Simulation summary

Formula; Space group; Case; Method; Average volume per atom [Å³/atom]
SiSSe; P3m1; -; MACE-MPA-0+D3(BJ) (machine-learned potential); 19
NbS2; P-3m1; -; PBE+D2; 19
TiZrCN; P4/mmm; -; SevenNet-0 (machine-learned potential); 12
InGa2Sb3; Imm2; -; PET-OMAD-S (machine-learned potential); 30
ordered In0.5Ga0.5Se0.5Te0.5; Ima2; -1.2% biaxial strain in the (001) plane; r2SCAN; 29
ordered Ge0.375Sn0.375Si0.25; Cm; at 3 GPa; PBE; 27
HfWN2; P-6m2; -; SevenNet-0 (machine-learned potential); 10
PbZnSTe; Pmmn; -; PET-OMAD-S (machine-learned potential); 24
ordered Ga0.5Al0.5As; P3m1; +4.5% biaxial strain in the (0001) plane; PET-OMat-S (machine-learned potential); 25
Ta2NbV3N6; P-6; +3% biaxial strain in the (0001) plane; MACE-MPA-0 (machine-learned potential); 11
Mn3PdCu2Al6; P2/m; at 4.5 GPa; PET-OMat-S (machine-learned potential); 13
TiCo2Be; Fm-3m; -; r2SCAN; 11